Calculated properties

Calculations on orthorhombic CaFeGaO₄ (Cmcm, No. 63) with r2SCAN+U yield a C44 of 12.7 GPa, a C55 of 30.5 GPa and a C66 of 28.1 GPa.